DFT results

zinc-blende BeS, uniaxial [001] strain of -1% / DFT-PBEsol (remark: without LO-TO splitting) / top optical phonon 582 cm-1
SnO (Pmn21), -1% biaxial strain in the (001) plane / r²SCAN+rVV10 / lattice constant a 3.270 Å / lattice constant b 5.699 Å / density 5.902 g/cm³ / mean distance to the nearest neighbour 2.116 Å / shortest distance from O to its first shell of neighbours 2.116 Å / longest distance from O to its first shell of neighbours 2.121 Å; vs observed: unstrained SnO (P4/nmm): density 6.45 g/cm³ (given as specific gravity)
VAu (P4/nmm, #129) / TM / volume 15 Å³/atom
ZnSiN2 (I-42d) / HSE06+BSE / refractive index at 589 nm with excitons 2.335; vs observed: ZnSiN2 (Pna21): refractive index 2.205 (film, at 676.4 nm, along c, TE max guided mode, assumed to be n_z)
Mg3ZrIr4 (P4/mmm, #123) / DFT (LDA) / density of states within about 0.2 eV of the Fermi level 0.364 states/eV per atom
ordered Zr0.5Ti0.5GeSb (P4mm, #99) / DFT-PBEsol / volume 19 Å³/atom
CsNaHgF6 (P312, #149) / DFT-PBEsol (remark: doubtful: the cell is unstable against strain in DFT) / Young's modulus (Hill average) 16.31 GPa / Poisson's ratio (Hill average) 0.361 / longitudinal speed of sound in a polycrystal 2.572 km/s / transverse speed of sound in a polycrystal 1.198 km/s / elastic Debye temperature 146.1 K
Zr2Pt2GeSi (R3m) / DFT (r2SCAN) / lowest optical phonon at the zone centre (negative if imaginary) 83.01 cm⁻¹ / mean electronic relative permittivity 15.29 / long-wavelength refractive index (mean over directions) 3.910
Nb6Pt3CuNi2 (C2/m, #12), at 10 GPa / DFT (r2SCAN) / longest distance from Ni to its first shell of neighbours 2.769 Å / change in volume -4.085 %
KLi6PO6 (R-3m, #166) / DFT-PBEsol (remark: doubtful: two programs disagree under PBEsol) / lowest optical phonon at the zone centre (negative if imaginary) 128.8 cm⁻¹
La2NiP2 (I4/mmm, #139), biaxial ε_∥ = -1.5%, (100) plane / DFT (r2SCAN) / lowest optical phonon at the zone centre (negative if imaginary) 59.51 cm⁻¹
ordered In0.6Al0.4As0.4P0.6 (Imm2, #44) / r²SCAN+D3(BJ) / volume 24 Å³/atom
CaAl2Te4 (P4/nbm, #125), biaxial ε_∥ = -0.5%, (001) plane / DFT-PBEsol / energy relative to the unstrained cell 0.289 meV/atom / mean in-plane stress, positive in tension -0.310 GPa
CoAu2CuSn2 (Immm), +1.5% uniaxial strain along [100] / PET-OMat-S (machine-learned potential) (remark: not the ground state) / volume 18 Å³/atom
Mo4Al3Pt (Cmm2, #35) / r²SCAN+SOC / volume 15 Å³/atom
ordered AlP0.25As0.5Sb0.25 (P-42m, #111) / PET-OMat-S (machine-learned potential) / lowest optical phonon at the zone centre (negative if imaginary) 79.85 cm⁻¹ / mean lattice thermal conductivity at 300 K 32.48 W/(m K) / lattice thermal conductivity across the c axis at 300 K 32.01 W/(m K) / lattice thermal conductivity along the c axis at 300 K 33.41 W/(m K) / mean lattice thermal conductivity at 300 K with a single isotope of each element 33.10 W/(m K)